DFT results

According to r²SCAN0, normal spinel MgAl2O4 has a net magnetization of 0.00 Bohr magnetons per atom.

According to r2SCAN, BaAgInSn2 (I4mm) has a net magnetization of 0.00 Bohr magnetons per atom.

At the r2SCAN level, rhombohedral TlDyTe2 (R-3m) (remark: 4f moments left out) shows a net magnetization of 0.00 Bohr magnetons per atom.

According to r2SCAN, tetragonal MnPt12Sn3 (P4/mmm) (remark: the magnetic order is undecided) has a net magnetization of 0.32 Bohr magnetons per atom.